Computed values

formula & system & method & remark & log₁₀ of the uptake selectivity ratio, TiN(100) over Si$_{3}$N$_{4}$, at 250 °C & log₁₀ of the uptake selectivity ratio, TiN(100) over Si$_{3}$N$_{4}$, at 400 °C \\
\hline
bare TiN(100) compared with a-Si$_{3}$N$_{4}$ terminated by 4.3 NH$_{2}$ and 4.3 NH groups per nm² & initial uptake of MoF6 after the inhibitor butanethiol (100 Pa; a layer with a one-molecule gap in each cell wherever it stays), 10 Pa precursor partial pressure & transition-state theory on optB88-vdW//r2SCAN+rVV10 (no better than guessing on published processes) & r2SCAN+rVV10 missed its lab check on sticking probabilities; first steps on ideal surfaces, not a film's selectivity; one patch of a glass that a learned potential made; the slab has a lower form; this approach missed its lab check on selectivity; uptake on TiN(100) is rough & 0.5 & 1.8 \\